* HCO adsorbed on Ru(0001) precovered with 2,3-dimethylbutadiene at 1.3 molecules per nm², 1.59 nm² cell, dmbd: 2,3-dimethylbutadiene: rev-vdW-DF2 (remark: an adsorbed state may be short-lived) shortest bond from adsorbate C to surface Ru 2.11 Å, shortest bond from adsorbate O to surface Ru 2.06 Å, C-H bond length within the adsorbate 1.11 Å, C-O bond length within the adsorbate 1.32 Å